DFT results

hexagonal lanthana (space group P-3m1), Br interstitial defect, in the lowest-energy configuration along its migration path; GGA-PBEsol (remark: not checked against measurements); relaxation volume ΔV_rel of the +1 charge state, Fermi energy at the valence band edge: 36.2 Å3; V_rel (q = +1, EF = CBM): 36.5 Å3
bare AlN(10-10), band of the antisymmetric N-C stretch of CH3 bonded to N (mixed with the rock of CH3 bonded to N; the 3rd highest in wavenumber of 3 such; 2 modes per cell) at the reacting site after the step Hf(NMe2)4 → Hf(NMe2)3* + NMe2*, supercell cross-section 0.9 nm²; rev-vdW-DF2 (remark: the product may have lower forms); intensity-weighted harmonic frequency ΣI_iω_i/ΣI_i: 1022 cm-1
polar orthorhombic (Pca21) Hf0.5Zr0.5O2 with Zn on 3.12% of the cation sites and W on 3.12% of the cation sites, stress-free, one quasi-random Hf15Zr15ZnWO64 cell, single domain, axis 1 the long one and 3 along the polarization as counted from fluorite; LDA (remark: not checked against measurements); elastic tensor component C44: 86 GPa; elastic tensor component C55: 92 GPa; elastic tensor component C66: 123 GPa
inward diffusion of F at the Al-terminated Al3Ti(110) surface, 1.4 F atoms/nm², from its most stable site up to 2.15 Å deep to that 2.15 to 5 Å deep; BEEF-vdW + harmonic transition-state theory on rescaled rev-vdW-DF2 geometries and vibrations (remark: not checked against measurements); decadic logarithm of the 200 °C rate coefficient in s⁻¹: 9.1; decadic logarithm of the 300 °C rate coefficient in s⁻¹: 9.7; decadic logarithm of the 400 °C rate coefficient in s⁻¹: 10.1
Si (space group Fd-3m), Sb on Si's site at the Frank partial of vacancy type, Burgers vector 1/3⟨111⟩, line along ⟨110⟩, fault plane (111), core structure: 5/7 ring, with every atom fourfold, one defect per 15.4 Å of line; r²SCAN (remark: this method missed its lab check); Eb to the dislocation (Eb > 0 attractive), EF − E_VBM = 0.15 eV: 0.49 eV; Eb to the dislocation (Eb > 0 attractive), EF − E_VBM = 0.54 eV: 0.49 eV
amorphous In-Ga-Zn-O (In:Ga:Zn = 2:3:1), Ga atom (with a share of the trapped electrons; neighbours O at 1.83, 1.91 and 1.94 Å; nearest metal Ga at 2.43 Å; 2.36 Å from the defect) at an O vacancy holding one H (charge -1; as H on metal; the missing O was bonded to 2 In and 1 Ga; nearest metals In at 1.6 Å, Ga at 2.4 Å, In at 2.4 Å, Ga at 2.8 Å and Zn at 3.1 Å); LAK on r2SCAN geometries (remark: such values missed their lab check; a learned potential made the glass; metals trap two of the electrons, and in HSE06 such forms are almost never as stable as charge +1); quadrupole interaction constant C_Q of the ⁷¹Ga nucleus: -18.2 MHz; EFG asymmetry parameter η: 0.34
bond-switch-generated a-SiO2 of normal density, one Cl2 molecule, at one cell's bottleneck, in a ring of 8 Si and 8 O atoms, centred 2.34 Å from the nearest atom of the undisturbed glass, closest contact Cl to O 2.75 Å; PBE0-D3(BJ) on r2SCAN+rVV10 geometries (remark: not checked against measurements; the glass is a bond-switching model); activation energy for permeation, from the gas phase to the top of the easiest path through the glass: 0.66 eV; diffusion barrier (highest point on the lowest-barrier path through the glass, relative to the lowest-energy site): 1.14 eV
a-In-Zn-O (cation ratio In:Zn = 1:5), O atom (neighbours Zn at 1.89 Å (which has 3 O), Zn at 1.98 Å (4 O), Zn at 2.13 Å (4 O), Zn at 2.15 Å (4 O); 1.61 Å from the defect) at an O vacancy (charge +2; the missing O was bonded to 4 Zn; nearest metals Zn at 1.9 Å, Zn at 1.9 Å, Zn at 2.1 Å, Zn at 2.3 Å and Zn at 3.4 Å); LAK with a full core hole on r2SCAN geometries (remark: such values missed their lab check; a learned potential made the glass; includes a lasting rearrangement of the glass); ΔE_onset (O K-edge XAS, relative to the same atom without the defect): 0.15 eV; shift of the intensity-weighted mean energy of the O K-edge absorption vs. the same atom with the defect absent: -0.26 eV
reaction Al(C2H5)* + H* → Al* + C2H6* on Al-terminated D023-ZrAl3(110); RPBE//rev-vdW-DF2 (remark: this method puts whole depositions too far uphill); energy change of the surface reaction, each species adsorbed on its own: -0.19 eV
amorphous In-Ga-Zn oxide (In:Ga:Zn = 1:1:2), H atom (neighbours Zn at 1.67 Å (which has 3 O), In at 2.04 Å (5 O), In at 2.40 Å (5 O); nearest O at 2.69 and 2.75 Å) at an O vacancy holding one H (charge +1; as H on metal; the missing O was bonded to 2 In and 2 Zn; nearest metals Zn at 1.7 Å, In at 2.2 Å, In at 2.5 Å, Zn at 2.7 Å and Ga at 3.2 Å); LAK on r2SCAN geometries (remark: such values missed their lab check, which had only other elements; a learned potential made the glass); nuclear quadrupole coupling constant C_Q of ²H: 0.045 MHz; EFG asymmetry parameter η: 0.22
molybdenum monocarbide (MoC) (space group P-6m2), vacancy-assisted Fe migration, on the Mo sublattice, in a pair with one Mo vacancy; r²SCAN (remark: not checked against measurements; activation energies built on it missed their lab check); migration energy in the (001) plane: 2.73 eV; Em (3D), upper bound: 3.26 eV; peak energy of the highest impurity–vacancy exchange step, measured from the most strongly bound impurity–vacancy pair: 1.84 eV
Pt(MeCp)Me3 adsorbed on bare β-Si3N4(0001), intact molecule, surface coverage 0.67 nm^-2; r2SCAN+rVV10 (remark: partly dissociated, with a bond stretched by over 18%; the surface is metastable, as it has a lower form; at best metastable, as a reacted form is lower in r2SCAN+rVV10); shortest Pt(adsorbate)-N(surface) bond length: 2.30 Å; shortest C(adsorbate)-Si(surface) bond length: 1.89 Å; maximum change in Pt–C bond length upon adsorption: 0.771 Å; largest Δr(C–C) upon adsorption: 0.076 Å; maximum change in C–H bond length upon adsorption: 0.023 Å
bare Cu(111) surface, F atom (bonded to I, and to Cu of the surface; F-I 2.01 Å, F-surface Cu 2.27 Å; one of 2 alike) of intact adsorbed IF5, surface concentration Γ = 1.14 nm⁻²; r2SCAN ΔSCF on r2SCAN+rVV10 geometries (remark: not checked against measurements; partly dissociated, with a bond stretched by over 18%); ΔEB(F 1s) + Φ(adsorbate-free surface), relative to the average over 5 F bonded to I in gaseous IF5: -4.50 eV; initial-state part of the F 1s shift (relative to F bonded to I in gaseous IF5, a mean over 5 such atoms, after adding the adsorbate-free surface's work function): -1.22 eV; final-state (screening) part of the F 1s shift (relative to F bonded to I in gaseous IF5, a mean over 5 such atoms, after adding the adsorbate-free surface's work function): -3.28 eV
reaction Ni(iPr-dad)2* → Ni(CH3CH(CH3)NCHCHNC(CH3)CH3)(iPr-dad)* + H* on Ni(111), iPr-dad: 1,4-diisopropyl-1,4-diazabutadiene; harmonic transition-state theory on rev-vdW-DF2 (remark: this method missed its lab check on barriers; close to its periodic image, so may depend on the cell's size; the barrier may be far too high, as the path may not begin at the reactant's lowest pose); log10 of the backward rate constant in site⁻¹ s⁻¹ at 300 °C and unit coverages: -1.7
tetragonal PbTiO3 (space group P4mm), Ce on Ti's site; HSE (remark: this charge state isn't settled); nearest-neighbor Ce-O distance (charge state +2): 2.13 Å; magnitude of the Ce displacement from its lattice site for defect charge +2: 0.09 Å; nearest-neighbor Ce-O distance (charge state 0): 2.05 Å; magnitude of the Ce displacement from its lattice site for defect charge 0: 0.10 Å; nearest-neighbor Ce-O distance (charge state -1): 2.17 Å; magnitude of the Ce displacement from its lattice site for defect charge -1: 0.19 Å
bare Pd(111), ordered monolayer of the carboxylic acid C9H18O2 (R-COOH → RCOO* + ½ H2, R = octyl), 5.09 molecules per nm², 1 per cell; optB88-vdW on rev-vdW-DF2 geometries (remark: not checked against measurements; r2SCAN+rVV10's magnetism here may be an artefact); reaction energy per molecule relative to the uncoated surface and gas-phase molecules (negative = favorable): -1.21 eV
NbSi2 (space group P6222), dissolved Mo, rich limits set by the pure elements or spontaneous vacancies, ignoring other compounds; PBEsol on r2SCAN geometries (remark: the same calculation in r2SCAN missed its lab check; this route is in doubt); Nb-rich equilibrium activation enthalpy of diffusion via V_Nb, with its most stable site as the zero of energy: 8.81 eV; equilibrium activation energy for diffusion by the Nb vacancy mechanism, relative to its most stable site (Si-rich limit): 6.83 eV
germanium nitride (Ge3N4) (space group P63/m), β-Si3N4 prototype, stretched along [2-1-10] with all other strains free to relax; RPBE (remark: not checked against measurements; the crystal gives way abruptly); nominal tensile strain at the stress maximum: 18.8 %
amorphous In-Ga-Zn-O (In:Ga:Zn = 1:4:1), Ga atom (bonded to 4 O; 3.47 Å from the defect) at an O vacancy holding one H (charge +1; as H on metal; the missing O was bonded to 3 Ga; nearest metals Ga at 1.8 Å, Ga at 2.0 Å, Ga at 2.5 Å, Ga at 3.4 Å and In at 3.6 Å); r²SCAN (remark: such values missed their lab check; a learned potential made the glass); quadrupole interaction constant C_Q of the ⁷¹Ga nucleus: -22.3 MHz; EFG asymmetry parameter η: 0.34
polar orthorhombic (Pca21) HfO2 with Sr on 6.25% of the cation sites and compensating vacancies on 3.12% of the O sites, (111) layer under equibiaxial strain of -2%, one Hf30Sr2O62 special quasi-random cell, domain-wall-free switching with interchange of spacer and polar sublayers; r²SCAN (remark: not checked against measurements); polarisation switching barrier: 73.5 meV per formula unit; energy difference between the reversed and initial states at fixed dopant positions: 64.7 meV per formula unit; switched charge density along c divided by two (Ps): 45.9 μC/cm²
amorphous-phase As2Se3, reaction As-Se + NH3 → As-NH2 + H-Se of one molecule with one As-Se bond, one bond chosen as representative, 2.5 Å long, coordination 3 Se at the attacked As and 2 As at the leaving Se, angle at that Se 88°; r2SCAN+rVV10 (remark: a learned potential made the glass); change in zero-point energy on forming the prereaction complex from the gas-phase molecule and the empty glass: 0.11 eV
wurtzite GaN (space group P63mc), Os on Ga's site, charge 0, spin 1/2, about Cs symmetry, nucleus: N with 3 Ga at 1.93 to 1.96 Å and 1 Os at 1.98 Å, 1.98 Å from the atom with the most spin; HSE; nitrogen-14 hyperfine interaction tensor eigenvalue closest to zero: -0.93 MHz; nitrogen-14 hyperfine interaction tensor eigenvalue with the middle absolute value: -2.06 MHz; ¹⁴N hyperfine A-tensor eigenvalue with the largest absolute value: 9.30 MHz; core-polarization contribution to the ¹⁴N isotropic hyperfine coupling constant: -1.46 MHz
monoclinic hafnia (space group P21/c), Hf-site Ta next to Hf-site Sc, charge -1, spin 1/2, about C1 symmetry, nucleus: Ta with 7 O at 2.01 to 2.24 Å, part of the defect and with the most spin; HSE (remark: transition-metal guests' couplings missed their lab check; much of the isotropic part may be the PAW potential's error; the PAW potential made test molecules' isotropic parts too large; the orbital term is left out, and may be large; the isotropic part lacks core polarization; in a test radical the isotropic part was over 25% off the all-electron value); ¹⁸¹Ta hyperfine matrix eigenvalue with the smallest absolute value: -332 MHz; intermediate-magnitude principal value of the ¹⁸¹Ta hyperfine coupling tensor: -449 MHz; ¹⁸¹Ta hyperfine tensor principal value of largest magnitude: -603 MHz
single Si vacancy in the near-interface region of Si2N2O on (001)-oriented Si, site with 4 bonded Si neighbours, 9.0 Å into Si from interface 2; r²SCAN (remark: one site in one model; the defect moves or rebonds away from this site; the same calculation in HSE06 missed its lab check); ε(-1/-2) − E_VBM, Si: 0.71 eV
reaction Ti(N(CH3)2)3Cp(g) + SiCl4(g) → TiSi(s) + 4 C2H4(g) + 3 HCN(g) + 4 HCl(g); rev-vdW-DF2 (remark: this method missed its lab check, putting depositions too far uphill); reaction energy from total electronic energies: 11.09 eV; reaction Gibbs energy at 200 °C with all gaseous species at partial pressures of 1 bar: 3.57 eV; reaction Gibbs energy at 300 °C with all gaseous species at partial pressures of 1 bar: 2.19 eV; reaction Gibbs energy at 400 °C with all gaseous species at partial pressures of 1 bar: 0.82 eV
polar orthorhombic ZrO2 (space group Pca2₁), biaxial strain 0% in the (101) film plane, domain-wall-free switching along the path that swaps polar and spacer layers; GGA-PBEsol (remark: not checked against measurements); switched charge density along c divided by two (Ps): 54.5 μC/cm²
a-In-Zn-O (cation ratio In:Zn = 1:1), Zn atom (bonded to 4 O; 3.91 Å from the defect) at an O vacancy (charge 0; the missing O was bonded to 1 In and 2 Zn; nearest metals Zn at 1.4 Å, Zn at 1.7 Å, In at 1.9 Å, Zn at 3.4 Å and Zn at 3.5 Å); r²SCAN (remark: not checked against measurements; a learned potential made the glass; with the core hole its sign may differ); initial-state Zn 1s binding energy relative to the average for zinc in the defect-free film: -0.25 eV; initial-state chemical shift of the Zn 1s XPS binding energy from the same atom's defect-free value: -0.01 eV
amorphous In-Zn oxide (In:Zn = 1:3), O atom (neighbours Zn at 1.93 Å (which has 4 O), Zn at 1.93 Å (4 O), In at 2.02 Å (4 O)), defect-free, quenched sample 6, 1 eV broadening, energy scale calibrated to ZnO's measured peak; LAK with a full core hole on r2SCAN geometries (remark: such values missed their lab check; a learned potential made the glass); O K-edge XANES onset energy at σ = 0.25 Mb: 531.30 eV; absorption-weighted mean photon energy ⟨E⟩ at the O K edge from 528 to 548 eV: 538.56 eV; O K-edge absorption peak energy (single peak): 536.0 eV
Ca_i in amorphous Si2N2O, defect charge +2, EF at mid-gap, mean over cells (lowest-energy site in each); DD-PBE0 on r2SCAN geometries (remark: not checked against measurements; a learned potential made the glass; the guest binds to a flaw of the glass in some cells); incorporation energy relative to an isolated Ca atom: -3.59 eV
the aqueous cleavage of the Ga-P bond of Ga(OH)2(H2O)-PH2 (a cluster model of GaP) by HF, 4 further explicit waters, etchant at 1 mol/L, a path on which the metal first binds the new group; ωB97M-V/C-PCM//B3LYP-D4 (remark: this method missed its lab check; includes the metal's uptake of water; the metal may hold too few waters); Gibbs free energy of Int-1 referenced to reactants at infinite separation, bond whole, no new group besides water on the metal, T = 25 °C: -5.3 kJ mol⁻¹
Ru2Al3 (space group I4/mmm), B interstitial defect, ground-state configuration, B adjacent to 2 Al and 4 Ru; r²SCAN; closest B-Al contact: 2.02 Å; closest B-Ru contact: 2.08 Å; distance from B to the nearest ideal Al lattice site: 1.54 Å
NH3(ads) → NH2(ads) + H(ads) on MeCp-covered Ru(0001) (1.9 MeCp/nm²), cell cross-section 1.59 nm^2; optB88-vdW//rev-vdW-DF2 (remark: not checked against measurements); energy change of the surface reaction, each species adsorbed on its own: -0.31 eV